Formula	Space group	Case	Theory	Remark	Electron affinity (EA) [eV]	lab value
InGaTe₂	-	Zn_In in a sheet, 1 in 9	HSE06 hybrid DFT	doubtful	5.32	-
MgCd2ZnS4	R3m	(11-20) surface, 10.0 Å film	HISS	-	3.52	-
In4NP2As	Cm	(010) surface, 10.1 Å film	GGA-PBEsol	-	4.54	-
GaAl₂N₂P(112̄0) surface	P3m1	10.0 Å film	r2SCAN+D3(BJ)	-	4.01	-
WSSe	Pnma	sheet, 1 layer	HISS	-	3.66	-
SrPbSe₂(1 1 0) surface	P4/mmm	12.3 Å film	HISS+SOC	-	3.43	-
Ga₃N₂P(0 1 0) surface	Cmc2₁	8.8 Å film	HISS	-	3.25	-
HgZn2SSe2	Cm	(010) surface, 4.0 Å film	r2SCAN+D4+SOC	-	3.67	-
ThPo₂Br₂(0 0 1) surface	C2/m	13.5 Å film	HSE06 hybrid DFT	doubtful: this k-mesh is coarse for a metal	4.99	-
MnFe₂F₈(1 0 1) surface	I4̄2m	13.0 Å film	r2SCAN meta-GGA	not the ground state	7.26	-
MgZnTe₂(0 0 1) surface	Pnma	11.5 Å film	r2SCAN meta-GGA	-	2.90	-
In2GaAs2Sb	I-4m2	(100) surface, 6.4 Å film	vdW-DF2	-	4.76	-
Cu₂InAlTe₄(1 0 0) surface	I4̄2m	15.2 Å film	HSE06 hybrid DFT	-	3.63	-
Sn₃O₄ (tritin tetroxide)	P2₁/c	sheet, 2 layers	r2SCAN+rVV10	-	3.04	-
Hf₂TiS₆	-	sheet	DFT-LDA	-	5.73	-
PdSe₆I₂	P1̄	sheet, 3 layers	DFT-LDA	-	4.74	-
Hf2N2Se	P63/mmc	(11-20) surface, 3.6 Å film	GGA-PBEsol	-	4.57	-
Rb₂NiH₄(1 0 0) surface	I4/mmm	14.6 Å film	DFT-LDA	-	2.43	-
WTiO₄(0 0 1) surface	P2₁	5.1 Å film	r2SCAN meta-GGA	-	5.73	-
Sn5S6	C2/m	(110) surface, 11.8 Å film	HSE06 hybrid DFT	doubtful: the cells may differ in a second way, such as a distortion that only some of them made, so their differences needn't come from the stated change	4.05	-
Hg₂SSe(1 1 0) surface	I4̄2d	6.4 Å film	r2SCAN+rVV10	-	4.60	-
B-Ta2O5	C2/c	(110) surface, 9.1 Å film	r2SCAN meta-GGA	-	3.38	Ta2O5 (phase not stated): electron affinity 3.3 eV
Mg2CdZnO4	P3m1	(11-20) surface, 6.7 Å film	GGA-PBEsol	-	4.07	-
AlSiP₃(1 0 0) surface	Pnma	11.7 Å film	PBEsol+D3(BJ)	doubtful: the cells may differ in a second way, such as a distortion that only some of them made, so their differences needn't come from the stated change	4.99	-
OsRuP4	P2/m	(110) surface, 5.0 Å film	r2SCAN meta-GGA	-	4.65	-
Nb₂W₂O₁₁	R3̄m	sheet, 2 layers	EV93	-	6.01	-
Sr2CuGaO3S	P4/nmm	(100) surface, 9.6 Å film	GGA-PBEsol	-	3.11	-
ScIn₃S₆(0 1 0) surface	P2₁/m	5.7 Å film	r2SCAN meta-GGA	-	5.06	-
Rb₂LiVS₄(0 1 0) surface	Fddd	6.5 Å film	GGA-PBEsol	-	3.37	-
SrAu₂SiSe₄(1 0 0) surface	I222	9.8 Å film	r2SCAN meta-GGA	-	3.41	-
Ga₄AlSb₅(1 0 0) surface	I4̄m2	4.3 Å film	GGA-PBEsol	-	4.02	-
KScSe2	-	(11-20) film, about 14 Å thick (on the ordered crystal's own axes)	HSE06 hybrid DFT	-	2.52	-